Computed values

Calculations on a surface Si atom (bonded to 3 Si, and to C of the adsorbate; 0.1 Å above the adsorbate-free surface's top heavy atom) beside reacted C2H4 (turned into C2H5 (with H from the slab, on Si)) on Si(111), with one H on each top Si atom (coverage 0.87 per nm²) with PBEsol ΔSCF on r²SCAN+rVV10 geometries (remark: other products may be lower) yield an E_B(Si 2p3/2) (adsorbate-free surface E_vac = 0, calibrated to one experimental line) of 104.22 eV and a Si 2p3/2 relative binding energy (substrate line set to zero) of 0.09 eV.

Calculations on a surface Si atom (bonded to 3 O, and to O of the adsorbate; 3.3 Å below the adsorbate-free surface's top heavy atom) beside reacted Hf(OMe)4 (split into C3H9HfO3 (on O) and CH3O (on Si)) on amorphous SiO2 with 4.1 F atoms/nm² (coverage = 0.69/nm2) with r²SCAN ΔSCF on r²SCAN+rVV10 geometries (remark: its lab check passed, but had no case like this; one small patch, and a learned potential made the glass; the surface is metastable, as it has a lower form; other products may be lower) yield an E_B(Si 2p3/2) (adsorbate-free surface E_vac = 0, calibrated to one experimental line) of 109.21 eV, a Si 2p3/2 relative binding energy (substrate line set to zero) of -0.30 eV, an initial-state Si 2p3/2 chemical shift referenced to the substrate signal of -0.18 eV and a final-state component of the Si 2p3/2 CLS (referenced to the substrate line) of -0.12 eV.